Calculated properties

Compound & System & Theory & Remark & Result \\
\hline
Si_Ti in an amorphous-HfO2 stack with TiN(001) electrodes on both sides & interface 1, first electrode layer from the oxide, 5 nitrogen and 1 oxygen neighbours, N = 8.6×10¹³ cm⁻² & r2SCAN & one site in one model; not checked against measurements & formation energy E_f with EF set by the electrode (Si and hcp Ti references) 3.81 eV \\
Si_Al substitution in the Mo(110)/amorphous Al2O3/Mo(110) sandwich containing 6.2 extra O per nm² & in amorphous Al2O3, 9.3 Å from the outermost electrode layer at interface 2, site with 4 O nearest neighbours, areal density 8.9×10¹³ cm⁻² & HSE06 & one site in one model; a lone defect's would differ; a hybrid's energy for a metal is a doubtful reference; not checked against measurements & formation energy at the electrode's Fermi level (against Si and fcc Al) 1.68 eV \\
interstitial O in a stack with an a-Ta2O5 dielectric, TiN(001) top and bottom electrodes and 5.2 extra O per nm² & at interface 1, 8.7 Å from the electrode's outer plane, in amorphous Ta2O5, 8.6×10¹³ per cm² & HSE06 & one site in one model; includes a wider rearrangement of the stack; a lone defect's would differ; only one void was searched; not checked against measurements & E_form (EF = electrode Fermi level, μ referenced to molecular O2) -2.75 eV \\
W on Mo's site in a stack of monoclinic HfO2(010) between Mo(110) electrodes with 5.6 more O per nm² & in the electrode's outer plane at interface 1, at a site bonded to 9 Mo + 2 O, 9.4×10¹³ per cm² & r2SCAN & one site in one model; not checked against measurements & formation energy at the electrode's Fermi level (against bcc W and bcc Mo) 0.31 eV \\
substitutional La_Hf in an a-HfO2/a-SiO2 stack between TiN(001) electrodes with an O excess of 1.7 nm⁻² & 5.9 Å from the electrode's outer plane at interface 1 (with the amorphous HfO2), in the amorphous HfO2, at a site bonded to 7 O, 8.6×10¹³ per cm² & r2SCAN & one site in one model; includes another atom's leaving its site; includes a wider rearrangement of the stack; not checked against measurements & ΔEf at the electrode Fermi energy (reference states: dhcp-La, hcp-Hf) -1.23 eV \\
F interstitial in an Ru(0001)/amorphous Al2O3/Ru(0001) stack & at interface 1, 8.2 Å from the electrode's outer plane, in amorphous Al2O3, 10.5×10¹³ per cm² & HSE06 & one site in one model; includes a wider rearrangement of the stack; a lone defect's would differ; run without spin; only one void was searched; not checked against measurements & E_form (EF = electrode Fermi level, μ referenced to molecular F2) -4.54 eV \\